We ran DFT (r2SCAN) on the (10$\bar{1}$0) surface of trigonal Ru$_{3}$Ir$_{2}$Co (No. 164) (4.6 Å thick film) and found that its E$_{vac}$ − E$_{F}$ is 4.82 eV.

When rhombohedral Nb$_{18}$AlB$_{35}$ (No. 160) is calculated with DFT (r2SCAN), the length of lattice vector a is 9.394 Å and the unit-cell edge length c is 19.98 Å.